1. the intermediate in the aqueous cleavage of the Si-H bond of SiH(OH)2-H by HF2⁻, 3 further explicit waters, etchant at 1 mol/L, associative path; at this point: adduct: ωB97M-V/SMD//B3LYP-D4 Wiberg bond index of the Si–H bond to the leaving group 0.86, IAO charge on the central Si atom 1.39 e, partial charge on the leaving hydrogen from intrinsic atomic orbital analysis -0.23 e, Wiberg bond index of the newly formed Si–F bond 0.43